Computed values

Crystal	Symmetry	System	Method	Remark	Result	experiment
Sr6CN2S	No. 123	-	r2SCAN meta-GGA	-	hole conductivity effective mass (directional harmonic mean) 0.251 m_0	-
SnZrPb2O6	No. 25	-	DFT (PBE)	-	hole conductivity effective mass (directional harmonic mean) 0.648 m_0	-
TaAlO4	No. 36	[001] axis strained uniaxially by -3%	DFT (PBE)	doubtful	hole conductivity effective mass (directional harmonic mean) 1.241 m_0	-
Ti2ZrHfO8	No. 8	sheared by +2.25% between the [010] and [100] axes	DFT (PBEsol)	doubtful	hole conductivity effective mass (directional harmonic mean) 4.439 m_0	-
InSc2YN4	No. 119	[110] axis strained uniaxially by +1.6%	DFT (PBEsol)	-	hole conductivity effective mass (directional harmonic mean) 0.375 m_0; strain-induced change in total energy 2.877 meV atom⁻¹; σ_uniaxial (tensile > 0) 4.771 GPa	-
Ga2PCl	Pmn21	-	DFT (PBE)	doubtful: the gap is so narrow that the bands may be inverted	hole conductivity effective mass (directional harmonic mean) 0.600 m_0	-
Bi2Te3	-	ultrathin sheet	r2SCAN meta-GGA	-	hole conductivity effective mass (directional harmonic mean) 0.557 m_0	-
Na3WN3	Cc	+0.5% biaxial strain in the (010) plane	DFT (PBEsol)	doubtful	hole conductivity effective mass (directional harmonic mean) 3.155 m_0	-
GaAlIn2N4	No. 156	[11-20] axis strained by +1.6%, remaining dimensions unchanged	DFT (PBEsol)	-	hole conductivity effective mass (directional harmonic mean) 0.247 m_0; strain-induced change in total energy 2.479 meV atom⁻¹; σ_uniaxial (tensile > 0) 3.949 GPa	-
ZrSi3O8	No. 42	-	r2SCAN meta-GGA	doubtful	hole conductivity effective mass (directional harmonic mean) 2.004 m_0	-
HgZn3S4	Cm	-	mBJ	-	hole conductivity effective mass (directional harmonic mean) 0.687 m_0	-
WMo3Se8	No. 25	biaxially strained by +0.75% in the (010) plane	PBE+D3(BJ)	-	hole conductivity effective mass (directional harmonic mean) 0.857 m_0; strain-induced change in total energy 1.353 meV atom⁻¹; mean in-plane stress σ∥ (positive = tensile) 1.635 GPa	-
Sr2HfSnO6	P4/m	-	r2SCAN meta-GGA	-	hole conductivity effective mass (directional harmonic mean) 1.138 m_0	-
Na5CsS6	No. 38	-	DFT-LDA	-	hole conductivity effective mass (directional harmonic mean) 1.124 m_0	-
6H-ZnS	-	biaxially strained by -1.5% in the (0001) plane	PBE+D3(BJ)+U	-	hole conductivity effective mass (directional harmonic mean) 0.464 m_0	unstrained ZnS (phase not stated): hole mass 0.58 m_e (300 K, zincblende and wurtzite not distinguished)
TiPbBr6	-	ultrathin sheet	DFT-LDA	-	hole conductivity effective mass (directional harmonic mean) 0.920 m_0	-